NaLaNi4Si2 (P-6m2), neutral La interstitial, 32-atom cell by r²SCAN → maximum atomic displacement in the host lattice 3.895 Å
InGa2AlSb4 (R3m), neutral Sb interstitial, 32-atom cell by r²SCAN → maximum atomic displacement in the host lattice 2.232 Å
Ru3IrO8 (C2/m), neutral B interstitial (B_i), supercell of 24 atoms by GGA-PBE → maximum atomic displacement in the host lattice 0.355 Å
SnO (tin monoxide) (Pmn2_1), neutral H interstitial (H_i), biaxial ε_∥ = +2.4% on (010), 32 atoms/cell by rVV10 → maximum atomic displacement in the host lattice 1.079 Å
Sr2TiTaO6 (P4/mmm), neutral native Ta interstitial (Ta_i), supercell of 30 atoms by GGA-PBE → maximum atomic displacement in the host lattice 0.482 Å
WMo (Cmmm), neutral H interstitial (H_i), supercell of 32 atoms by GGA-PBE → maximum atomic displacement in the host lattice 0.070 Å
Ga4P3N (P-43m), neutral F interstitial (F_i), supercell of 32 atoms by GGA-PBE → maximum atomic displacement in the host lattice 0.113 Å
Bi2Sb2Se3Te3 (Cm), neutral native Te interstitial (Te_i), supercell of 30 atoms by PBE+D3(BJ) → maximum atomic displacement in the host lattice 1.077 Å
Al2Cu (C2/m), neutral C interstitial, 36-atom cell by GGA-PBE → maximum atomic displacement in the host lattice 0.202 Å
Ge2N2O (Cmc21), neutral Li interstitial, 30-atom cell by GGA-PBEsol → maximum atomic displacement in the host lattice 0.273 Å
wurtzite ZnO (P63mc), neutral H interstitial, 36-atom cell by GGA-PBEsol → maximum atomic displacement in the host lattice 0.831 Å
Si2CGe (Pm), neutral Ge vacancy (site 2 of 2), 32-atom cell by GGA-PBEsol → maximum atomic displacement in the host lattice 0.527 Å